Calculated properties

the O-site F dopant in amorphous InGaZnO (In/Ga/Zn = 1/1/2) (at an O site originally bonded to In at 2.04 Å, Zn at 2.07 Å, Zn at 2.10 Å, In at 2.17 Å) was studied in DD-PBE0 (remark: a learned potential made the glass; not checked against measurements; one site in one model), where its (1+/1-) transition level below the conduction band equals 0.27 eV.
Within HSE06 hybrid DFT, O_i in amorphous InGaZnO4 generated with a cooling rate of 270 K/ps (at a site where it rests at charge 0 as a peroxide ion, with O bonded to Zn at 2.00 Å, In at 2.07 Å, Ga at 2.30 Å, and O bonded to Ga at 1.95 Å, In at 2.31 Å, In at 2.56 Å) (remark: a learned potential made the glass; not checked against measurements, and a related check on crystals missed; the RPA puts such levels lower in energy; one site in one model; includes a lasting rearrangement of the glass) is found to have a (0/2-) transition level below the conduction band of 1.03 eV.
Within HISS, the O-site F dopant in amorphous InGaZnO (In/Ga/Zn = 4/2/3) (at an O site originally bonded to Ga at 1.83 Å, Zn at 2.03 Å, In at 2.18 Å) (remark: a learned potential made the glass; not checked against measurements; one site in one model) is found to have a (1+/1-) transition level below the conduction band of -0.88 eV.
interstitial oxygen in amorphous indium gallium zinc oxide (In:Ga:Zn = 1:4:1) (at a site where it rests at charge 0 as a peroxide ion, with O bonded to Ga at 1.92 Å, Ga at 1.95 Å, and O bonded to Ga at 2.03 Å, Zn at 2.06 Å) was studied in HISS (remark: a learned potential made the glass; not checked against measurements, and a related check on crystals missed; a single hole may be bound too weakly; one site in one model), where its (0/1-) acceptor level below the conduction band equals 1.04 eV, its (1-/2-) double acceptor level below the conduction band equals 1.71 eV, its acceptor ionization energy (0/1-) equals 2.95 eV and its (1-/2-) double acceptor level above the valence band equals 2.29 eV.
the nitrogen-on-oxygen substitutional defect in Ga2O3 (amorphous) (at an O site originally bonded to Ga at 1.83 Å, Ga at 1.91 Å, Ga at 1.92 Å) was studied in r2SCAN meta-GGA (remark: a learned potential made the glass; not checked against measurements, and a related check on crystals missed; the RPA puts such levels lower in energy; one site in one model), where its (1+/1-) transition level below the conduction band equals 1.50 eV.
the O-site F dopant in amorphous InGaZnO (In/Ga/Zn = 1/1/4) (at an O site originally bonded to Ga at 1.84 Å, Zn at 1.99 Å, In at 2.18 Å, Zn at 2.25 Å) was studied in r2SCAN meta-GGA (remark: a learned potential made the glass; not checked against measurements; one site in one model; in a larger cell the conduction band may take its electrons), where its (1+/1-) transition level below the conduction band equals -0.48 eV.
Within r2SCAN meta-GGA, the O-site N dopant in amorphous InGaZnO (In/Ga/Zn = 2/3/1) (at an O site originally bonded to Ga at 1.86 Å, In at 2.05 Å, Ga at 2.23 Å) (remark: a learned potential made the glass; not checked against measurements, and a related check on crystals missed; a single hole may be bound too weakly; one site in one model; may include the glass's own relaxation) is found to have a donor ionization energy (1+/0) of 0.59 eV, a (0/1-) acceptor level below the conduction band of 0.82 eV, a (1+/0) donor level above the valence band of 1.03 eV and an acceptor ionization energy (0/1-) of 0.80 eV.
interstitial O in non-crystalline In-Ga oxide of metal ratio In:Ga = 3:1 (at a site where it rests at charge 0 as a peroxide ion, with O bonded to In at 2.12 Å, In at 2.13 Å, In at 2.63 Å, and O bonded to In at 2.16 Å, In at 2.41 Å, In at 2.54 Å) was studied in r2SCAN meta-GGA (remark: a learned potential made the glass; not checked against measurements, and a related check on crystals missed; a single hole may be bound too weakly; one site in one model), where its (0/1-) acceptor level below the conduction band equals 0.07 eV, its (1-/2-) double acceptor level below the conduction band equals 0.78 eV, its acceptor ionization energy (0/1-) equals 1.17 eV and its (1-/2-) double acceptor level above the valence band equals 0.47 eV.
H_O in a-InZnO (In:Zn = 1:2) (mean over 3 sites with 4 Zn around the site) was studied in HSE06 hybrid DFT (remark: a learned potential made the glass; not checked against measurements; the RPA puts such levels lower in energy; some of its traps are shallow in r2SCAN, and may ionise in a larger cell), where its (1+/1-) transition level below the conduction band equals -1.14 eV.
Within DD-PBE0, interstitial O in amorphous Ga-Zn oxide (Ga:Zn = 2:1) (at a site where it rests at charge 0 as a peroxide ion, with O bonded to Ga at 1.90 Å, Zn at 2.15 Å, Zn at 2.31 Å, and O bonded to Zn at 2.01 Å, Zn at 2.04 Å) (remark: a learned potential made the glass; not checked against measurements, and a related check on crystals missed; a single hole may be bound too weakly; one site in one model) is found to have a (0/1-) acceptor level below the conduction band of 2.02 eV, a (1-/2-) double acceptor level below the conduction band of 2.23 eV, an acceptor ionization energy (0/1-) of 2.40 eV and a (1-/2-) double acceptor level above the valence band of 2.19 eV.
the O-site N dopant in amorphous InGaZnO (In/Ga/Zn = 1/2/1) (at an O site originally bonded to Ga at 1.88 Å, Zn at 2.03 Å, Zn at 2.12 Å, In at 2.32 Å) was studied in HISS (remark: a learned potential made the glass; not checked against measurements, and a related check on crystals missed; one site in one model), where its (1+/1-) transition level below the conduction band equals 1.82 eV and its (1+/1-) transition level above the valence band equals 1.80 eV.
N on O's site in amorphous In-Ga-Zn oxide (In:Ga:Zn = 1:3:2) (at an O site originally bonded to Ga at 1.85 Å, Ga at 1.87 Å, Ga at 1.89 Å) was studied in HSE06 (relaxed in HSE06) (remark: a learned potential made the glass; not checked against measurements, and a related check on crystals missed; the RPA puts such levels lower in energy; one site in one model), where its (1+/1-) transition level below the conduction band equals 1.41 eV.
Within HISS, interstitial oxygen in amorphous indium gallium zinc oxide (In:Ga:Zn = 5:1:3) (at a site where it rests at charge 0 as a peroxide ion, with O bonded to Zn at 2.03 Å, In at 2.18 Å, In at 2.65 Å, and O bonded to In at 2.10 Å, In at 2.16 Å) (remark: a learned potential made the glass; not checked against measurements, and a related check on crystals missed; a single hole may be bound too weakly; one site in one model) is found to have a (0/1-) acceptor level below the conduction band of 0.80 eV, a (1-/2-) double acceptor level below the conduction band of 1.32 eV, an acceptor ionization energy (0/1-) of 2.37 eV and a (1-/2-) double acceptor level above the valence band of 1.85 eV.
Within r2SCAN meta-GGA, interstitial hydrogen in amorphous indium gallium zinc oxide (In:Ga:Zn = 3:1:1) (mean over sites) (remark: a learned potential made the glass; not checked against measurements; the RPA puts such levels lower in energy; some of its traps are shallow in r2SCAN, and may ionise in a larger cell) is found to have a (1+/1-) transition level below the conduction band of -1.09 eV and an E_c − E(+1/-1), both charge states taken after any downhill hop of -1.09 eV.
Within HISS, V_O in a-In-Ga-Zn-O (In:Ga:Zn = 2:1:1) (mean over samples) (remark: a learned potential made the glass; not checked against measurements) is found to have an E_C − ε(+2/0) with each charge state at its lowest-energy site of -0.01 eV.
Within HISS, self-trapped holes (a peroxide at charge +2) in amorphous In-Ga oxide (In:Ga = 1:1) (on atoms within a few Å of an O site at the top of the valence band, originally bonded to In at 2.00 Å, In at 2.04 Å) (remark: a learned potential made the glass; not checked against measurements, and a related check on crystals missed; one site in one model; includes a lasting rearrangement of the glass) is found to have a (2+/0) transition level below the conduction band of 2.03 eV and a (2+/0) transition level above the valence band of 1.47 eV.
Br on N's site in free-standing monolayer h-BN was studied in dielectric-dependent range-separated hybrid r²SCAN (remark: the conduction band edge is a weakly bound state; such values missed their lab check), where its (2+/1+) double donor level below the conduction band equals 6.93 eV, its donor ionization energy (1+/0) equals 6.25 eV and its (0/1-) acceptor level below the conduction band equals 1.10 eV.
Within HISS, an interstitial O2 molecule in amorphous Ga-Zn oxide (Ga:Zn = 1:5) (at a site beside a void where it rests at charge 0 as a triplet O2 molecule, with O bonded to no metal, and O bonded to Zn at 2.47 Å) (remark: a learned potential made the glass; not checked against measurements, and a related check on crystals missed; one site in one model) is found to have a (0/1-) acceptor level below the conduction band of 1.43 eV.
Within HISS, N_O in amorphous In-Ga oxide (In:Ga = 1:2) (at an O site originally bonded to Ga at 1.88 Å, Ga at 1.94 Å, Ga at 2.03 Å, Ga at 2.07 Å) (remark: a learned potential made the glass; not checked against measurements, and a related check on crystals missed; one site in one model) is found to have a (1+/1-) transition level below the conduction band of 1.45 eV and a (1+/1-) transition level above the valence band of 2.56 eV.
Within DD-PBE0, interstitial O in amorphous In-Zn oxide (In:Zn = 1:3) (at a site where it rests at charge 0 as a peroxide ion, with O bonded to Zn at 2.12 Å, In at 2.16 Å, and O bonded to Zn at 1.99 Å, Zn at 2.04 Å, Zn at 2.13 Å) (remark: a learned potential made the glass; not checked against measurements, and a related check on crystals missed; a single hole may be bound too weakly; one site in one model) is found to have a (0/1-) acceptor level below the conduction band of 0.70 eV, a (1-/2-) double acceptor level below the conduction band of 1.22 eV, an acceptor ionization energy (0/1-) of 2.08 eV and a (1-/2-) double acceptor level above the valence band of 1.56 eV.
the O-site F dopant in amorphous InGaZnO (In/Ga/Zn = 1/3/6) (at an O site originally bonded to Ga at 1.83 Å, Zn at 1.94 Å, Zn at 1.94 Å, Zn at 2.40 Å) was studied in HSE06 hybrid DFT (remark: a learned potential made the glass; not checked against measurements; one site in one model), where its (1+/1-) transition level below the conduction band equals -0.63 eV.
interstitial H in non-crystalline Ga-Zn oxide of metal ratio Ga:Zn = 1:1 (162-atom sample no. 2) was studied in DD-PBE0 (remark: a learned potential made the glass; not checked against measurements; corrected for the glass's own relaxation), where its thermodynamic transition level (+1/-1) below E_C (most favorable site per charge state, only hydride configurations at q = -1) equals 0.44 eV and its E_C − ε(+1/-1) with each charge state at its lowest-energy site equals 0.46 eV.
interstitial O in non-crystalline In-Ga oxide of metal ratio In:Ga = 1:5 (at a site where it rests at charge 0 as a peroxide ion, with O bonded to Ga at 2.00 Å, Ga at 2.02 Å, and O bonded to Ga at 1.86 Å, In at 2.52 Å) was studied in HSE06 hybrid DFT (remark: a learned potential made the glass; not checked against measurements, and a related check on crystals missed; a single hole may be bound too weakly; one site in one model), where its (0/1-) acceptor level below the conduction band equals 0.71 eV, its (1-/2-) double acceptor level below the conduction band equals 1.73 eV, its acceptor ionization energy (0/1-) equals 2.50 eV and its (1-/2-) double acceptor level above the valence band equals 1.49 eV.
N_O in amorphous In-Zn oxide (In:Zn = 2:1) (at an O site originally bonded to In at 2.07 Å, In at 2.15 Å, In at 2.23 Å, In at 2.52 Å) was studied in HSE06 hybrid DFT (remark: a learned potential made the glass; not checked against measurements, and a related check on crystals missed; the RPA puts such levels lower in energy; one site in one model), where its (1+/1-) transition level below the conduction band equals 0.17 eV.
the O-site N dopant in amorphous InGaZnO (In/Ga/Zn = 5/1/6) (at an O site originally bonded to Zn at 1.90 Å, Zn at 1.93 Å, In at 2.09 Å) was studied in DD-PBE0 (remark: a learned potential made the glass; not checked against measurements, and a related check on crystals missed; a single hole may be bound too weakly; one site in one model), where its donor ionization energy (1+/0) equals 1.12 eV, its (0/1-) acceptor level below the conduction band equals 0.83 eV, its (1+/0) donor level above the valence band equals 1.84 eV and its acceptor ionization energy (0/1-) equals 2.13 eV.
Within HISS, interstitial H in amorphous Ga-Zn oxide (Ga:Zn = 5:1) (174-atom sample no. 4) (remark: a learned potential made the glass; not checked against measurements) is found to have a thermodynamic transition level (+1/-1) below E_C (most favorable site per charge state, only hydride configurations at q = -1) of -0.02 eV and an E_C − ε(+1/-1) with each charge state at its lowest-energy site of -0.02 eV.
Within HSE06 hybrid DFT, the nitrogen-on-oxygen substitutional defect in In2O3 (amorphous) (at an O site originally bonded to In at 2.12 Å, In at 2.15 Å, In at 2.17 Å, In at 2.47 Å) (remark: a learned potential made the glass; not checked against measurements, and a related check on crystals missed; a single hole may be bound too weakly; one site in one model) is found to have a (0/1-) acceptor level below the conduction band of 0.43 eV and an acceptor ionization energy (0/1-) of 1.61 eV.